Computed values

Crystal & Symmetry & System & Theory & Remark & Result \\
\hline
β-Si$_3$N$_4$(0001) bearing 6.0 NH$_2$ groups and 6.0 NH groups per nm² & - & reaction Hf-N-H* + Ti(NMe2)4 → Hf-N-Ti(NMe2)3* + HNMe2 (next cycle's ligand exchange; following N-H* + HfCl4 → N-HfCl3* + HCl and then N-HfCl3* + NH3 → N-HfCl2(NH2)* + HCl and then N-HfCl2(NH2)* + NH3 → N-HfCl(NH2)2* + HCl and then N-HfCl(NH2)2* + NH3 → N-Hf(NH2)3* + HCl; the grafted Hf is bonded to one N and two NH2 of the surface), surface cell area 1.50 nm² & rev-vdW-DF2//r2SCAN+rVV10 & r2SCAN+rVV10 missed its lab check on barriers & activation barrier from the adsorbed state 0.64 eV; energy of the transition state above the separated reactants 0.07 eV; reverse reaction barrier relative to the adsorbed product state 0.76 eV; overall energy barrier including desorption (largest rise from any state to a later one) 0.64 eV \\
organosilicate glass (SiCOH) with one methyl group to each Si (modelled as Si22C22O33H66) & - & reaction Si-CH3 + NH3 → Si-NH2 + CH4 of one molecule with one Si-CH3 bond, at the bond with the lowest transition state found & r2SCAN+rVV10 & barely checked against measurements; the glass is a bond-switching model; probably about 0.2 eV too low, to judge by coupled cluster on molecules; the molecule may have easier ways to react & barrier height from the molecule's lowest-energy configuration adjacent to the bond 1.99 eV \\
(101) surface of α-cristobalite SiO$_2$ with a single-silanol density of 4.9 nm⁻² & - & etch step (*O)2SiF2 + SF4(g) → (*O)SiF3 + *OSF3 (SF4 breaking the Si-O back bond; once the site has reacted with 1 HF), 1.63 nm² supercell & transition-state theory on HSE06-D3(BJ)//r2SCAN+rVV10 with a ωB97M-V cluster correction & r2SCAN+rVV10 missed its lab check on barriers & log10 of the rate of passage through the TS in s⁻¹ per free site from the gas-phase reactant at 1 Torr and 25 °C -13.3; log10 of the rate of passage through the TS in s⁻¹ per free site from the gas-phase reactant at 1 Torr and 250 °C -7.7; log10 of the rate of passage through the TS in s⁻¹ per free site from the gas-phase reactant at 1 Torr and 600 °C -4.6; log10 k (k in s⁻¹, reaction from the adsorbed state, 25 °C) -8.8; log10 k (k in s⁻¹, reaction from the adsorbed state, 250 °C) -0.4; log10 k (k in s⁻¹, reaction from the adsorbed state, 600 °C) 4.1 \\
gas-phase negative ion formation via e⁻ + MoSF → MoF + S⁻ & - & - & B2GP-PLYP-D3(BJ)//ωB97X-D3(BJ) & not checked against measurements & thermodynamic threshold energy at 0 K 2.66 eV \\
gas-phase reaction Al(N(CH3)2)2Cp → AlH(N(CH3)2)Cp + CH3NCH2 & - & - & transition-state theory on ωB97M-V//PBE0-D3(BJ) with Lindemann falloff & this method missed its lab check on main-group rates & log10 of the rate coefficient in s⁻¹ at 300 °C with N$_2$ as bath gas at 100 Pa -3.3 \\
surface Ca vacancy on Ca-terminated Al$_2$Ca(111) (C15 structure) & - & terminating atoms displaced, lowest energy found at the periodicity of the truncated bulk & DFT-r2SCAN & not checked against measurements; this form of the face wouldn't be stable in equilibrium & ν* (Vineyard) 3.7 THz; magnitude of the imaginary barrier frequency 1.7 THz \\
interstitial H in amorphous In-Ga-Zn oxide (In:Ga:Zn = 4:1:1) & - & - & DD-PBE0 & a learned potential made the glass; the activation energy is too high, to judge by measurements & standard deviation over samples of the barrier to long-range migration out of the deepest site, charge state +1 0.23 eV \\
gas-phase dissociative electron attachment e⁻ + Te(iPr)2 → Te(iPr)⁻ + iPr & - & - & B2GP-PLYP-D3(BJ)//ωB97X-D3(BJ) & not checked against measurements & thermodynamic threshold energy at 0 K 0.33 eV \\
antipolar orthorhombic Pbca ZrO$_2$ with 4.69% uncompensated O vacancies on the O sites & - & no external stress, supercell composition Zr$_{32}$O$_{61}$ & DFT-PBEsol & not checked against measurements & minimum pseudocubic lattice parameter 5.024 Å; intermediate pseudo-cubic cell parameter 5.040 Å; maximum pseudocubic lattice parameter 5.249 Å \\
TiSi$_2$ (titanium disilicide) & Fddd & Sn diffusion by exchange with a vacancy, replacing silicon, with a silicon-site vacancy as its partner, axes labelled in order of increasing length a, b, c & optB86b-vdW on r2SCAN geometries & not checked against measurements; activation energies built on it missed their lab check & activation energy for migration within the (001) plane 0.81 eV; E$_m$ (3D), upper bound 0.88 eV; energy of the highest solute–vacancy exchange transition state above the lowest-energy solute–vacancy pair 0.69 eV \\
first transition state in the aqueous cleavage of the Ge-Ge bond of Ge(GeH3)(OH)2-GeH3 (a cluster model of germanium) by water (helped by NH3) & - & 3 further explicit waters, etchant at 1 mol/L, associative path; at this point: Ge-O forms and H transfer & ωB97M-V/SMD//B3LYP-D4 & - & Wiberg bond order between the central Ge and the leaving Ge 0.93; net atomic charge of the germanium centre from intrinsic atomic orbitals 0.92 e; net atomic charge of the leaving Ge from IAO population analysis 0.24 e; Ge-O WBO (bond being formed) 0.33 \\
the aqueous equilibrium [VOF3(H2O)2] + HF ⇌ [VOF3(HF)(H2O)] + H2O & - & - & ωB97M-V/C-PCM//B3LYP-D4 with no outer waters & not checked against measurements, and ωB97M-V/SMD's mean absolute error on binding constants is 8.1 log units & common logarithm of the reaction equilibrium constant at 25 °C -3.8 \\